The (001) surface plane of Y$_{2}$Te$_{3}$ [Fddd] (12.9 Å film) was studied in DFT-PBEsol, where its ionization energy equals 4.93 eV.

The (001) surface plane of layered perovskite K$_{2}$NiF$_{4}$ (19.4 Å film) was studied in sX-LDA (remark: not the ground state), where its ionization energy equals 7.90 eV.

Within HSE06+D3, a sheet of AgAuCl4 [C2/c] (2 layers) is found to have an ionization energy of 7.87 eV.

The (11-20) surface of CaMg5As4 [P-3m1] (4.3 Å film) was studied in DFT-HSE06, where its ionization energy equals 4.89 eV.

The (100) surface of NaAgF2 [R-3m] (13.6 Å film) was studied in DFT (LDA), where its ionization energy equals 6.17 eV.

The (110) surface of Cs2KIrF6 [Fm-3m] (9.6 Å film) was studied in DFT-PBEsol, where its ionization energy equals 3.80 eV.

Within DFT-HSE06, the (11-20) surface plane of ScAgTe$_{2}$ [R3m] (8.4 Å film) is found to have an ionization energy of 5.78 eV.

The (001) surface plane of Al$_{2}$MoO$_{6}$ [P4$_{2}$/mnm] (12.9 Å film) was studied in DFT-PBEsol, where its ionization energy equals 5.22 eV.

The (010) surface of Pb3TeO4I2 [Amm2] (5.7 Å film) was studied in r2SCAN+rVV10, where its ionization energy equals 6.51 eV.

A (100) film of Al2BP3 (about 7 Å thick (on the ordered crystal's own axes), with Sb for the outermost P) was studied in DFT-HSE06, where its ionization energy equals 5.39 eV.

Within HISS, the (001) surface plane of IrPTe [P2$_{1}$3] (12.0 Å film) is found to have an ionization energy of 5.49 eV.

Within DFT-r2SCAN, a two-dimensional crystal of SnAu$_{2}$F$_{8}$ is found to have an ionization energy of 9.28 eV.

The (11-20) surface plane of Sr$_{2}$AgO$_{2}$Br [R-3m] (8.0 Å film) was studied in optB86b-vdW, where its ionization energy equals 4.19 eV.

Within DFT-HSE06, the (100) surface plane of RaI$_{4}$ [P-1] (5.8 Å film) is found to have an ionization energy of 6.89 eV.

The (100) surface of BZrN2Cl [I-4m2] (7.8 Å film) was studied in DFT (LDA), where its ionization energy equals 6.70 eV.

Within DFT-r2SCAN, the (001) surface plane of MgInBr$_{3}$ [Pnma] (15.1 Å film) is found to have an ionization energy of 5.90 eV.

The (001) surface plane of Sr$_{2}$Sn [Pnma] (20.0 Å film) was studied in SOGGA, where its ionization energy equals 2.51 eV.

The (100) surface plane of InGa$_{2}$Al$_{2}$P$_{5}$ [I-4m2] (7.8 Å film) was studied in DFT-PBEsol, where its ionization energy equals 5.34 eV.

Within DFT-PBEsol, the (010) surface plane of ordered AlP$_{0.6}$As$_{0.4}$ [Cm] (3.9 Å film) is found to have an ionization energy of 5.86 eV.

A two-dimensional crystal of Ge$_{2}$O$_{3}$ was studied in GAM, where its ionization energy equals 5.74 eV.

A two-dimensional crystal of GeSe was studied in DFT-PBEsol (remark: doubtful), where its ionization energy equals 5.68 eV.

The (100) surface plane of Cs$_{3}$AuGe$_{4}$ [Pmmn] (10.7 Å film) was studied in DFT-PBEsol, where its ionization energy equals 2.63 eV.

Within HISS, the (100) surface plane of Mg$_{2}$Cd$_{3}$Se$_{2}$Te$_{3}$ [Imm2] (4.5 Å film) is found to have an ionization energy of 6.35 eV.

Within DFT-HSE06, a (101) film of Ca3W2N6 (about 8 Å thick (on the ordered crystal's own axes)) (remark: doubtful: this k-mesh is coarse for a metal) is found to have an ionization energy of 4.79 eV.

Within DFT-r2SCAN, the (100) surface of CsGdTe4 [P4/nbm] (10.2 Å film) is found to have an ionization energy of 4.67 eV.

The (11-20) surface plane of HgGeS [P3m1] (10.7 Å film) was studied in MS1, where its ionization energy equals 5.37 eV.

Within HISS, the (100) surface plane of Cd$_{3}$Zn$_{2}$Se$_{2}$Te$_{3}$ [Imm2] (8.7 Å film) is found to have an ionization energy of 6.02 eV.

the RbK₂I₃(100) surface [Immm, No. 71] (10.0-Å-thick slab) was studied in DFT (LDA), where its ionization energy equals 5.55 eV.

Within DFT-r2SCAN, a sheet of In2SSe2 is found to have an ionization energy of 6.48 eV.

Within PBEsol+D3(BJ), the (001) surface plane of CsAgBr$_{2}$ [P4/nmm] (10.1 Å film) is found to have an ionization energy of 5.03 eV.

the RbLi₂BiCl₆(112̄0) surface [R3̄, No. 148] (13.1-Å-thick slab) was studied in BLYP+D3(BJ) (remark: doubtful: the cells may differ in a second way, such as a distortion that only some of them made, so their differences needn't come from the stated change), where its ionization energy equals 6.47 eV.

The (0001) surface of Co2Se3 [R-3c] (7.7 Å film) was studied in DFT-r2SCAN, where its ionization energy equals 5.66 eV.